Task: estimate the r²SCAN result for Sb-doped polar orthorhombic HfO2 (Pca2₁) with Sb on 18.8% of cation sites and charge-compensating vacancies on 4.69% of O sites (fully relaxed at zero stress, one Hf26Sb6O61 special quasirandom structure, uniform switching path that exchanges the polar and spacer layers) (remark: not checked against measurements; another path to the same state is lower).
Answer: switching barrier Eb 48.6 meV per formula unit

Task: estimate the HSE06 on r2SCAN+rVV10 geometries result for aluminum-substituted HfO2 in the ferroelectric o-phase (Pca21) with a cation doping level of 6.25%, a compensating vacancy concentration of 1.56% of O sites and sequential dopant filling of adjacent (001) cation layers (Hf30Al2O63 cell at zero stress, coherent polarization reversal in which polar layers become spacers and vice versa) (remark: not checked against measurements; may be too low, as this method's own top may lie elsewhere; another path to the same state is lower).
Answer: switching barrier Eb 39.1 meV per formula unit

Task: estimate the HSE06 on r2SCAN+rVV10 geometries result for Ga-doped polar orthorhombic Hf0.5Zr0.5O2 (Pca2₁) with Ga on 6.25% of cation sites and charge-compensating vacancies on 1.56% of O sites (ε = +1% (biaxial), (001) film, Hf15Zr15Ga2O63 SQS supercell, uniform P reversal along the tetragonal-mediated path) (remark: not checked against measurements; the tetragonal structure is distorted).
Answer: switching barrier Eb 36.4 meV per formula unit

Q: What does r2SCAN+rVV10 give for wz-AlN with Si and compensating vacancies on 6.25% and 2.08% of the cation lattice sites, respectively (cell relaxed to zero stress, single Al44Si3N48 SQS, lowest-energy polarization inversion path found with no imposed uniformity, 48 f.u.) (remark: not checked against measurements)?
A: The switching barrier Eb is 69.5 meV per formula unit.

Q: What does r2SCAN+rVV10 give for polar orthorhombic (Pca21) Hf0.5Zr0.5O2 with Ca on 6.25% of the cation sites and compensating vacancies on 3.12% of the O sites (stress-free, one quasi-random Hf15Zr15Ca2O62 cell, lowest unconstrained path found for polarization reversal in 32 formula units) (remark: not checked against measurements)?
A: The switching barrier Eb is 27.0 meV per formula unit.

Task: estimate the LDA result for polar orthorhombic HfO2 whose cation sites are 6.25% Y and 3.12% Ce, with 1.56% of the O sites vacant to compensate (fully relaxed, one Hf29Y2CeO63 SQS, uniform shift-across (SA) switching path through Pbcm, O passing through the cation planes) (remark: not checked against measurements).
Answer: switching barrier Eb 161.5 meV per formula unit, total energy change on polarization reversal with the dopant configuration frozen 14.5 meV per formula unit and ½ΔP on switching, c-axis component 68.5 μC cm⁻²

Task: estimate the HSE06 on r2SCAN+rVV10 geometries result for polar orthorhombic (Pca21) ZrO2 with Y on 12.5% of the cation sites and F on 6.25% of the anion sites (stress-free, one quasi-random Zr28Y4O60F4 cell, uniform polarization reversal with the polar and spacer layers swapping roles) (remark: not checked against measurements).
Answer: switching barrier Eb 76.3 meV per formula unit

Q: What does r2SCAN+rVV10 give for polar orthorhombic HfO2 (space group 29) with a cation-site Sn fraction of 25% (fully relaxed, one Hf24Sn8O64 SQS, uniform shift-across (SA) switching path through Pbcm, O passing through the cation planes) (remark: not checked against measurements)?
A: The switching barrier Eb is 167.8 meV per formula unit, the total energy change on polarization reversal with the dopant configuration frozen is 1.0 meV per formula unit and the ½ΔP on switching, c-axis component is 76.0 μC cm⁻².

Task: estimate the LDA result for wurtzite GaN with a Sc cation site fraction of 33.3% and every dopant column along c fully occupied (Ga32Sc16N48 cell relaxed to zero stress, P reversal in 48 f.u., lowest-energy path obtained with no constraints imposed) (remark: not checked against measurements).
Answer: switching barrier Eb 91.1 meV per formula unit

Q: What does r2SCAN+rVV10 give for wurtzite AlN with Zn on 8.33% of the cation sites and Si on 8.33% of the cation sites ((0001) film at +2% biaxial strain, one quasi-random Al40Zn4Si4N48 cell, lowest unconstrained path found for polarization reversal in 48 formula units) (remark: not checked against measurements)?
A: The switching barrier Eb is 82.2 meV per formula unit.

Q: What does r2SCAN+rVV10 give for polar orthorhombic (Pca21) ZrO2 with Ta on 12.5% of the cation sites and compensating vacancies on 3.12% of the cation sites (stress-free, one quasi-random Zr27Ta4O64 cell, uniform polarization reversal with oxygen crossing the cation planes, through Pbcm) (remark: not checked against measurements)?
A: The switching barrier Eb is 125.3 meV per formula unit, the total energy change on polarization reversal with the dopant configuration frozen is 2.9 meV per formula unit and the ½ΔP on switching, c-axis component is 66.3 μC cm⁻².

Task: estimate the LDA result for (Mg, Zr)-codoped w-AlN with Mg on 16.7% and Zr on 16.7% of cation sites (cell relaxed to zero stress, single Al32Mg8Zr8N48 SQS, lowest-energy polarization inversion path found with no imposed uniformity, 48 f.u.) (remark: not checked against measurements).
Answer: switching barrier Eb 58.9 meV per formula unit

Q: What does r²SCAN give for polar orthorhombic ZrO2 (space group 29) with a cation-site Sn fraction of 12.5% (fully relaxed at zero stress, one Zr28Sn4O64 special quasirandom structure, uniform switching path that exchanges the polar and spacer layers) (remark: not checked against measurements; another path to the same state is lower)?
A: The switching barrier Eb is 32.7 meV per formula unit.

Q: What does LDA give for wz-Al0.67Sc0.33N with a cation-site La concentration of 8.33% ((0001) film with εxx = εyy = -1% in the film plane, one Al28Sc16La4N48 SQS supercell, all dipoles reversed together via the layered hexagonal structure) (remark: not checked against measurements)?
A: The switching barrier Eb is 318.5 meV per formula unit, the total energy change on polarization reversal with the dopant configuration frozen is 12.6 meV per formula unit and the ½ΔP on switching, c-axis component is 109.9 μC cm⁻².

Q: What does r2SCAN+rVV10 give for polar orthorhombic HfO2 (space group 29) with a cation-site Te fraction of 12.5% (fully relaxed at zero stress, one Hf28Te4O64 special quasirandom structure, uniform switching path that exchanges the polar and spacer layers) (remark: not checked against measurements)?
A: The switching barrier Eb is 102.0 meV per formula unit, the total energy change on polarization reversal with the dopant configuration frozen is 7.7 meV per formula unit and the ½ΔP on switching, c-axis component is 43.8 μC cm⁻².

Q: What does GGA-PBEsol give for (Zn, V)-codoped w-AlN with Zn on 16.7% and V on 8.33% of cation sites (cell relaxed to zero stress, single Al36Zn8V4N48 SQS, lowest-energy polarization inversion path found with no imposed uniformity, 48 f.u.) (remark: not checked against measurements)?
A: The switching barrier Eb is 85.5 meV per formula unit.

Task: estimate the r²SCAN result for polar orthorhombic (Pca21) Hf0.5Zr0.5O2 ((001) film at -1% biaxial strain, one quasi-random Hf16Zr16O64 cell, uniform polarization reversal through the tetragonal structure) (remark: not checked against measurements).
Answer: switching barrier Eb 64.4 meV per formula unit and ½ΔP on switching, c-axis component 55.5 μC cm⁻²

Task: estimate the r²SCAN result for wz-Al0.75Sc0.25N with a cation-site Y concentration of 2.08% (cell relaxed to zero stress, single Al35Sc12YN48 SQS, lowest-energy polarization inversion path found with no imposed uniformity, 48 f.u.) (remark: not checked against measurements).
Answer: switching barrier Eb 71.6 meV per formula unit

Task: estimate the HSE06 on r2SCAN+rVV10 geometries result for Mg-doped polar orthorhombic Hf0.5Zr0.5O2 (Pca2₁) with Mg on 3.12% of cation sites and charge-compensating vacancies on 1.56% of O sites (fully relaxed, one Zr16Hf15MgO63 SQS, uniform switching through the tetragonal P4_2/nmc structure) (remark: not checked against measurements).
Answer: switching barrier Eb 46.4 meV per formula unit

Task: estimate the r²SCAN result for Sb-doped polar orthorhombic ZrO2 (Pca2₁) with Sb on 6.25% of cation sites and charge-compensating vacancies on 1.56% of O sites (fully relaxed at zero stress, one Zr30Sb2O63 special quasirandom structure, uniform switching path that exchanges the polar and spacer layers) (remark: not checked against measurements).
Answer: switching barrier Eb 48.8 meV per formula unit, total energy change on polarization reversal with the dopant configuration frozen 22.5 meV per formula unit and ½ΔP on switching, c-axis component 43.8 μC cm⁻²

Task: estimate the HSE06 on r2SCAN+rVV10 geometries result for hexagonal wurtzite Al0.67Sc0.33N with a cation-site Ca fraction of 2.08% and an anion-site O fraction of 2.08% (cell relaxed to zero stress, single Al31Sc16CaN47O SQS, lowest-energy polarization inversion path found with no imposed uniformity, 48 f.u.) (remark: not checked against measurements).
Answer: switching barrier Eb 61.2 meV per formula unit

Q: What does r2SCAN+rVV10 give for wz-Al0.67Sc0.33N with a cation-site B concentration of 4.17% (zero external stress, single Al30Sc16B2N48 SQS cell, concerted ferroelectric switching via layered hexagonal geometry) (remark: not checked against measurements)?
A: The switching barrier Eb is 113.1 meV per formula unit and the total energy change on polarization reversal with the dopant configuration frozen is 1.6 meV per formula unit.

Q: What does r²SCAN give for (Mg, Ta)-codoped w-AlN with Mg on 16.7% and Ta on 8.33% of cation sites ((0001) film with εxx = εyy = -3% in the film plane, one Al36Mg8Ta4N48 SQS supercell, all dipoles reversed together via the layered hexagonal structure) (remark: not checked against measurements)?
A: The switching barrier Eb is 566.1 meV per formula unit, the total energy change on polarization reversal with the dopant configuration frozen is 6.3 meV per formula unit and the ½ΔP on switching, c-axis component is 142.2 μC cm⁻².

Q: What does r²SCAN give for Cd-doped polar orthorhombic ZrO2 (Pca2₁) with Cd on 3.12% of cation sites and charge-compensating vacancies on 1.56% of O sites (cell relaxed to zero stress, single Zr31CdO63 SQS, lowest-energy polarization inversion path found with no imposed uniformity, 32 f.u.) (remark: not checked against measurements)?
A: The switching barrier Eb is 28.7 meV per formula unit.